Compound	Symmetry	Case	Theory	Remark	Result
α-LiSiON	-	-	r²SCAN	-	rms displacement at 298 K (O, a) 0.081 Å; rms displacement at 298 K (O, b) 0.067 Å; rms displacement at 298 K (O, c) 0.085 Å; rms displacement at 298 K (N, a) 0.061 Å; rms displacement at 298 K (N, b) 0.074 Å; rms displacement at 298 K (N, c) 0.057 Å
BiAsSe3	P21/m	electrons	r2SCAN with spin–orbit coupling	The undoped crystal's own electrons and holes change the coefficient by 10 μV/K or more up to 10¹⁹ per cm³ at 600 K and up to 10²⁰ at 900 K, and the second set's often at heavier doping and lower temperature too. Those values hang on the gap, and on giving electrons and holes the same relaxation time. r2SCAN usually makes a gap too narrow. HSE06 gives these bands a gap of 0.67 eV	highest power factor over relaxation time (with a coefficient of at least 100 microvolt per K, 300 K) 4.3 ×10¹⁰ W/(m K² s); highest power factor over relaxation time (with a coefficient of at least 100 microvolt per K, 600 K) 14 ×10¹⁰ W/(m K² s)
YO2	P-1	-	r²SCAN	-	rms displacement at 298 K (Y, a) 0.069 Å; rms displacement at 298 K (Y, b) 0.069 Å; rms displacement at 298 K (Y, c) 0.073 Å; rms displacement at 298 K (O, a) 0.100 Å; rms displacement at 298 K (O, b) 0.089 Å; rms displacement at 298 K (O, c) 0.105 Å
mullite-type Al5O6(BO3)	-	-	r²SCAN	-	rms displacement at 298 K (Al, a) 0.056 Å; rms displacement at 298 K (Al, b) 0.063 Å; rms displacement at 298 K (Al, c) 0.064 Å; rms displacement at 298 K (B, a) 0.059 Å; rms displacement at 298 K (B, b) 0.070 Å; rms displacement at 298 K (B, c) 0.069 Å
LaScGe2O7	C2	-	r²SCAN	-	formation energy -2.78 eV/atom
Zn3(AsO4)2	P21/c	electrons	r2SCAN with spin–orbit coupling	-	highest power factor over relaxation time (300 K) 2.5 ×10¹⁰ W/(m K² s); highest power factor over relaxation time (600 K) 6.9 ×10¹⁰ W/(m K² s); highest power factor over relaxation time (900 K) 12 ×10¹⁰ W/(m K² s)
As2Se2S	C2/m	-	r2SCAN with spin–orbit coupling	The undoped crystal's own electrons and holes change the coefficient by 10 μV/K or more up to 10¹⁸ per cm³ at 600 K and up to 10¹⁹ at 900 K, and the second set's often at heavier doping and lower temperature too. Those values, of which some even have their sign reversed, hang on the gap, and on giving electrons and holes the same relaxation time. r2SCAN usually makes a gap too narrow. HSE06 gives these bands a gap of 1.08 eV	undoped Seebeck coefficient (best conducting, 600 K) -365 μV/K; undoped Seebeck coefficient (best conducting, 900 K) -297 μV/K; undoped Seebeck coefficient (second, 600 K) -425 μV/K; undoped Seebeck coefficient (second, 900 K) -272 μV/K; undoped Seebeck coefficient (third, 600 K) 121 μV/K; undoped Seebeck coefficient (third, 900 K) 68 μV/K
Mg2Si2AsP3	C2	-	r2SCAN with spin–orbit coupling	-	undoped Seebeck coefficient with scattering by density of states (900 K) -823 μV/K
Y2GeMoO8	I-4	-	r²SCAN	signs depend on the cell's orientation	ions' part of the Pockels coefficient (r41) -2.37 pm/V; ions' part of the Pockels coefficient (r63) -1.20 pm/V; ions' part of the Pockels coefficient (r51) -0.76 pm/V; ions' part of the Pockels coefficient (r13) -0.54 pm/V
K3B3O4(OH)4·2H2O	Cmc21	-	r²SCAN	-	largest harvesting figure 1.5 GPa
SrCa2N2	P-3m1	-	r²SCAN	without LO-TO splitting	highest zone-center phonon frequency 407 cm-1
PrZr2F11	Ibam	-	r²SCAN	-	static dielectric constant 7.8
cubic perovskite CsCaBr3	Pm-3m	electrons	r2SCAN with spin–orbit coupling	-	Seebeck coefficient at 900 K (doping 1e+18 per cm³) -730 μV/K; Seebeck coefficient at 900 K (doping 1e+19 per cm³) -532 μV/K; Seebeck coefficient at 900 K (doping 1e+20 per cm³) -336 μV/K; Seebeck coefficient at 900 K (doping 1e+21 per cm³) -153 μV/K
BaAu2SiS4	I222	temperature: 300 K	r2SCAN+rVV10	-	lattice thermal conductivity 1.6 W/(m K); isotopically pure lattice thermal conductivity 1.6 W/(m K); lattice thermal conductivity in 100 nm grains 1.2 W/(m K); lattice thermal diffusivity 1.0 mm²/s; isochoric heat capacity 1.54 MJ/(m³ K); heat capacity weighted anharmonic linewidth percent of frequency 2.7
MnTiS3	R-3	-	r2SCAN and HSE06	-	static dielectric constant 40.5
Cu2WTe4	P-42m	temperature: 600 K	r2SCAN+rVV10	-	lattice thermal conductivity 1.5 W/(m K); isotopically pure lattice thermal conductivity 1.5 W/(m K); lattice thermal conductivity in 100 nm grains 1.1 W/(m K); lattice thermal diffusivity 1.0 mm²/s; isochoric heat capacity 1.45 MJ/(m³ K); heat capacity weighted anharmonic linewidth percent of frequency 2.8